{"formula": "ordered Sn0.2Ge0.8", "sg": "Cm", "case": "neutral vacancy on the germanium sublattice (site 6 of 8), calculated in a cell of 30 atoms", "xc": "HSE06 hybrid DFT", "density of states within about 0.4 eV of the Fermi level [states/eV per atom]": 0.153}